First-principles data

At the binary-encounter-Bethe (BEB) theory on Hartree-Fock orbitals with an ωB97M-V threshold level, gaseous LaMe3 (name: trimethyllanthanum) (remark: not checked against measurements; Hartree-Fock's electronic state may differ from DFT's) shows a maximum total electron ionization cross section σ_max of 17.0 Å² and an energy of the electron-impact ionisation cross-section maximum of 64 eV.

According to binary-encounter-Bethe (BEB) theory on Hartree-Fock orbitals with an ωB97M-V threshold, gaseous P(iPr)Cl2 (name: dichloro(isopropyl)phosphine) (remark: not checked against measurements) has a maximum total electron ionization cross section σ_max of 17.1 Å² and an energy of the electron-impact ionisation cross-section maximum of 72 eV.

According to binary-encounter-Bethe (BEB) theory on Hartree-Fock orbitals with an ωB97M-V threshold, gaseous SeCl4 (name: selenium tetrachloride) (remark: not checked against measurements) has a maximum total electron ionization cross section σ_max of 15.5 Å² and an energy of the electron-impact ionisation cross-section maximum of 70 eV.

According to binary-encounter-Bethe (BEB) theory on Hartree-Fock orbitals with an ωB97M-V threshold, gaseous VCl2 (name: vanadium dichloride) (remark: not checked against measurements; Hartree-Fock's electronic state may differ from DFT's) has a maximum total electron ionization cross section σ_max of 9.54 Å² and an energy of the electron-impact ionisation cross-section maximum of 72 eV.

According to binary-encounter-Bethe (BEB) theory on Hartree-Fock orbitals with an ωB97M-V threshold, gaseous C2H5I (name: iodoethane) (remark: not checked against measurements) has a maximum total electron ionization cross section σ_max of 11.1 Å² and an energy of the electron-impact ionisation cross-section maximum of 62 eV.

According to binary-encounter-Bethe (BEB) theory on Hartree-Fock orbitals with an ωB97M-V threshold, gaseous GeH2(CF3) (name: dihydrido(trifluoromethyl)germanium) (remark: not checked against measurements) has a maximum total electron ionization cross section σ_max of 7.83 Å² and an energy of the electron-impact ionisation cross-section maximum of 93 eV.

According to binary-encounter-Bethe (BEB) theory on Hartree-Fock orbitals with an ωB97M-V threshold, gaseous GaMe(OtBu) (name: (tert-butoxo)(methyl)gallium) (remark: not checked against measurements) has a maximum total electron ionization cross section σ_max of 17.9 Å² and an energy of the electron-impact ionisation cross-section maximum of 78 eV.

According to binary-encounter-Bethe (BEB) theory on Hartree-Fock orbitals with an ωB97M-V threshold, gaseous GaMe2I (name: iododimethylgallium) (remark: not checked against measurements) has a maximum total electron ionization cross section σ_max of 14.1 Å² and an energy of the electron-impact ionisation cross-section maximum of 64 eV.

According to binary-encounter-Bethe (BEB) theory on Hartree-Fock orbitals with an ωB97M-V threshold, gaseous ZrF4(PH3) (name: tetrafluoro(phosphine)zirconium) (remark: not checked against measurements; Hartree-Fock's electronic state may differ from DFT's) has a maximum total electron ionization cross section σ_max of 10.8 Å² and an energy of the electron-impact ionisation cross-section maximum of 101 eV.

At the binary-encounter-Bethe (BEB) theory on Hartree-Fock orbitals with an ωB97M-V threshold level, gaseous Si(CH2SiMe3)Cl3 (name: trichloro(trimethylsilylmethyl)silane) (remark: not checked against measurements) shows a maximum total electron ionization cross section σ_max of 25.4 Å² and an energy of the electron-impact ionisation cross-section maximum of 72 eV.

According to binary-encounter-Bethe (BEB) theory on Hartree-Fock orbitals with an ωB97M-V threshold, gaseous LuH2 (name: lutetium dihydride) (remark: not checked against measurements; Hartree-Fock's electronic state may differ from DFT's) has a maximum total electron ionization cross section σ_max of 6.11 Å² and an energy of the electron-impact ionisation cross-section maximum of 57 eV.

According to binary-encounter-Bethe (BEB) theory on Hartree-Fock orbitals with an ωB97M-V threshold, gaseous GaH2Me (name: dihydrido(methyl)gallium) (remark: not checked against measurements) has a maximum total electron ionization cross section σ_max of 6.93 Å² and an energy of the electron-impact ionisation cross-section maximum of 71 eV.

At the binary-encounter-Bethe (BEB) theory on Hartree-Fock orbitals with an ωB97M-V threshold level, gaseous ScMe2(OH) (name: hydroxodimethylscandium) (remark: not checked against measurements; Hartree-Fock's electronic state may differ from DFT's) shows a maximum total electron ionization cross section σ_max of 11.9 Å² and an energy of the electron-impact ionisation cross-section maximum of 74 eV.

According to binary-encounter-Bethe (BEB) theory on Hartree-Fock orbitals with an ωB97M-V threshold, gaseous ZrHF3 (name: trifluorohydridozirconium) (remark: not checked against measurements; Hartree-Fock's electronic state may differ from DFT's) has a maximum total electron ionization cross section σ_max of 6.57 Å² and an energy of the electron-impact ionisation cross-section maximum of 109 eV.

At the binary-encounter-Bethe (BEB) theory on Hartree-Fock orbitals with an ωB97M-V threshold level, gaseous B(vinyl)2 (name: divinylboron) (remark: not checked against measurements) shows a maximum total electron ionization cross section σ_max of 11.8 Å² and an energy of the electron-impact ionisation cross-section maximum of 70 eV.

According to binary-encounter-Bethe (BEB) theory on Hartree-Fock orbitals with an ωB97M-V threshold, gaseous Ti(NMe2)(OH)2 (name: (dimethylamido)dihydroxotitanium) (remark: not checked against measurements; Hartree-Fock's electronic state may differ from DFT's) has a maximum total electron ionization cross section σ_max of 14.9 Å² and an energy of the electron-impact ionisation cross-section maximum of 82 eV.

According to binary-encounter-Bethe (BEB) theory on Hartree-Fock orbitals with an ωB97M-V threshold, gaseous Hf(SiH3)4 (name: tetrakis(silyl)hafnium) (remark: not checked against measurements; Hartree-Fock's electronic state may differ from DFT's) has a maximum total electron ionization cross section σ_max of 23.4 Å² and an energy of the electron-impact ionisation cross-section maximum of 58 eV.

At the binary-encounter-Bethe (BEB) theory on Hartree-Fock orbitals with an ωB97M-V threshold level, gaseous MoCl(NH2) (name: amidochloromolybdenum) (remark: not checked against measurements; Hartree-Fock's electronic state may differ from DFT's) shows a maximum total electron ionization cross section σ_max of 10.9 Å² and an energy of the electron-impact ionisation cross-section maximum of 71 eV.

At the binary-encounter-Bethe (BEB) theory on Hartree-Fock orbitals with an ωB97M-V threshold level, gaseous GaH(NMe3) (name: hydrido(trimethylamine)gallium) (remark: not checked against measurements) shows a maximum total electron ionization cross section σ_max of 14.4 Å² and an energy of the electron-impact ionisation cross-section maximum of 71 eV.

According to binary-encounter-Bethe (BEB) theory on Hartree-Fock orbitals with an ωB97M-V threshold, gaseous RhCp(C2Me2) (name: (2-butyne)(cyclopentadienyl)rhodium) (remark: not checked against measurements; Hartree-Fock's electronic state may differ from DFT's) has a maximum total electron ionization cross section σ_max of 25.9 Å² and an energy of the electron-impact ionisation cross-section maximum of 74 eV.

According to binary-encounter-Bethe (BEB) theory on Hartree-Fock orbitals with an ωB97M-V threshold, gaseous GaCl2(NC4H8) (name: dichloro(pyrrolidino)gallium) (remark: not checked against measurements) has a maximum total electron ionization cross section σ_max of 20.1 Å² and an energy of the electron-impact ionisation cross-section maximum of 76 eV.

According to binary-encounter-Bethe (BEB) theory on Hartree-Fock orbitals with an ωB97M-V threshold, gaseous LuMe2 (name: dimethyllutetium) (remark: not checked against measurements; Hartree-Fock's electronic state may differ from DFT's) has a maximum total electron ionization cross section σ_max of 10.9 Å² and an energy of the electron-impact ionisation cross-section maximum of 66 eV.

According to binary-encounter-Bethe (BEB) theory on Hartree-Fock orbitals with an ωB97M-V threshold, gaseous ClO (name: chlorine monoxide) has a maximum total electron ionization cross section σ_max of 4.21 Å².

At the binary-encounter-Bethe (BEB) theory on Hartree-Fock orbitals with an ωB97M-V threshold level, gaseous RhH (name: rhodium monohydride) (remark: not checked against measurements; Hartree-Fock's electronic state may differ from DFT's) shows a maximum total electron ionization cross section σ_max of 6.45 Å² and an energy of the electron-impact ionisation cross-section maximum of 70 eV.

At the binary-encounter-Bethe (BEB) theory on Hartree-Fock orbitals with an ωB97M-V threshold level, gaseous Hf(NMe2)3(OEt) (name: tris(dimethylamido)(ethoxo)hafnium) (remark: not checked against measurements; Hartree-Fock's electronic state may differ from DFT's) shows a maximum total electron ionization cross section σ_max of 34.1 Å² and an energy of the electron-impact ionisation cross-section maximum of 78 eV.

According to binary-encounter-Bethe (BEB) theory on Hartree-Fock orbitals with an ωB97M-V threshold, gaseous BMe2(OSiMe3) (name: dimethyl(trimethylsiloxy)borane) (remark: not checked against measurements) has a maximum total electron ionization cross section σ_max of 20.3 Å² and an energy of the electron-impact ionisation cross-section maximum of 76 eV.

At the binary-encounter-Bethe (BEB) theory on Hartree-Fock orbitals with an ωB97M-V threshold level, gaseous RhOF2 (name: difluorooxorhodium) (remark: not checked against measurements; Hartree-Fock's electronic state may differ from DFT's) shows a maximum total electron ionization cross section σ_max of 7.08 Å² and an energy of the electron-impact ionisation cross-section maximum of 114 eV.

According to binary-encounter-Bethe (BEB) theory on Hartree-Fock orbitals with an ωB97M-V threshold, gaseous CoHF (name: fluorohydridocobalt) (remark: not checked against measurements; Hartree-Fock's electronic state may differ from DFT's) has a maximum total electron ionization cross section σ_max of 4.39 Å² and an energy of the electron-impact ionisation cross-section maximum of 103 eV.

According to binary-encounter-Bethe (BEB) theory on Hartree-Fock orbitals with an ωB97M-V threshold, gaseous TiBr (name: titanium monobromide) (remark: not checked against measurements; Hartree-Fock's electronic state may differ from DFT's) has a maximum total electron ionization cross section σ_max of 8.68 Å² and an energy of the electron-impact ionisation cross-section maximum of 56 eV.

According to binary-encounter-Bethe (BEB) theory on Hartree-Fock orbitals with an ωB97M-V threshold, gaseous GaCl3(AsH3) (name: (arsine)trichlorogallium) (remark: not checked against measurements) has a maximum total electron ionization cross section σ_max of 16.3 Å² and an energy of the electron-impact ionisation cross-section maximum of 70 eV.

According to binary-encounter-Bethe (BEB) theory on Hartree-Fock orbitals with an ωB97M-V threshold, gaseous PH2(NEtMe) (name: (ethylmethylamino)phosphine) (remark: not checked against measurements) has a maximum total electron ionization cross section σ_max of 14.5 Å² and an energy of the electron-impact ionisation cross-section maximum of 72 eV.

According to binary-encounter-Bethe (BEB) theory on Hartree-Fock orbitals with an ωB97M-V threshold, gaseous MnO3Cl (name: chlorotrioxomanganese) (remark: not checked against measurements; its ionization threshold is unsure; Hartree-Fock's electronic state may differ from DFT's) has a maximum total electron ionization cross section σ_max of 8.95 Å² and an energy of the electron-impact ionisation cross-section maximum of 97 eV.